[rev-vdW-DF2//r2SCAN+rVV10] amorphous HfO2 with 6.7 OH per nm², butylsilane adsorbed, 1.19 nm² cell (remark: not checked against measurements; one patch of a glass that a learned potential made): adsorption energy for molecular (undissociated) adsorption, negative if favorable = -0.70 eV
[rev-vdW-DF2//r2SCAN+rVV10] bare TiN(100), Mo(CO)6 adsorbed on a full inhibitor layer of benzotriazole (bound by benzotriazole → C6H4N3* + ½ H2; 5.0 per nm²), 1.78 nm² cell (remark: not checked against measurements): adsorption energy for molecular (undissociated) adsorption, negative if favorable = -0.32 eV